Formula  Space group  System  Theory  Energy of formation [eV per atom]
TiNbGaC  P-3m1  -  r2SCAN  -0.73
TlTaS3  Pnma  -  r2SCAN+rVV10  -0.96
Y3ZnGa2  Cmcm  -  r2SCAN  -0.61
NbSe  P63/mmc  -  r2SCAN+rVV10  -0.70
Cu8HgBe15Ga8Te32  P-4  -  HSEsol  -0.43
Hf6Nb30C37  P-31m  ISPIN = 1  r2SCAN  -0.63
Ca7MgV8O16  C2/m  -  HSE06  -2.71
CeMgSn  Pnma  -  PBEsol  -0.42
RuPdAl2  P4/mmm  -  r2SCAN  -0.90
Zr3GeTe3  I4132  -  r2SCAN+rVV10  -1.05
Mn7F16  P-1  -  r2SCAN+U  -2.87
BiMoO4  Pnna  -  r2SCAN+rVV10  -1.83
Sc2Ge2O7  P21/c  -  r2SCAN  -2.69
SrCu3Si2  Cmcm  -  r2SCAN  -0.25
Ag24CuP23S24  Cm  -  r2SCAN  -0.15
Ba5Nb2O9(O2)  C2/c  -  r2SCAN  -2.97
Pd4InSb  Pnma  -  r2SCAN  -0.48
lanthanum iron garnet (La3Fe5O12)  -  -  r2SCAN  -2.51
Ba2AuScO4  P4/mmm  -  r2SCAN  -2.77
Sc3Rh4Cu  P4/mmm  -  r2SCAN  -0.81
YScZn  Pnma  -  r2SCAN  -0.28
BaIn2P2  P63/mmc  -  r2SCAN+rVV10  -0.76
Ti3PdZn2  Pmmm  ISPIN = 1  r2SCAN  -0.31
Li2CaGeSe4  I-42m  -  HSE06+D3  -1.26
HfTi3N  C2/m  -  r2SCAN  -0.83
CoNi47Ge16  I4/mmm  -  r2SCAN  -0.24
PuIn7  Fm-3m  -  r2SCAN  -0.19
Rb2Tl2PbO6  C2/m  -  r2SCAN  -1.12
perovskite cerium scandate  -  -  r2SCAN  -3.79
BeCdSi2P4  C2  ISPIN = 1  HSE06  -0.34
CaVO2  R-3m  -  r2SCANh  -2.86
AuSeO3  P-1  -  r2SCAN+D4  -0.50